Crystal	Symmetry	Functional	Result
Nb1 Pt1 Rh1 Zn1	I-4m2, tetragonal	SevenNet-0 (machine-learned potential)	elastic stiffness coefficient c44 34.86 GPa; Hill-averaged Poisson ratio 0.430
Ca1 F6 Li1 Zn1	P312, trigonal	PET-MAD-S 1.6 (machine-learned potential)	elastic stiffness coefficient c44 47.19 GPa; Hill-averaged Poisson ratio 0.280; longitudinal sound speed in the polycrystalline material 5.700 km s⁻¹; isotropic aggregate V_S 3.151 km s⁻¹; Debye temperature from elastic constants 453.7 K
Al2 Bi3 Ga2 P1	R3m, rhombohedral	PET-MAD-S 1.6 (machine-learned potential)	elastic stiffness coefficient c44 24.12 GPa; Hill-averaged Poisson ratio 0.270; longitudinal sound speed in the polycrystalline material 3.682 km s⁻¹; isotropic aggregate V_S 2.066 km s⁻¹; Debye temperature from elastic constants 222.1 K
ZrNi2Ag3	P6/mmm	PET-OMat-S (machine-learned potential)	elastic stiffness coefficient c44 43.77 GPa; Hill-averaged Poisson ratio 0.338; longitudinal sound speed in the polycrystalline material 4.530 km s⁻¹; isotropic aggregate V_S 2.240 km s⁻¹; Debye temperature from elastic constants 291.7 K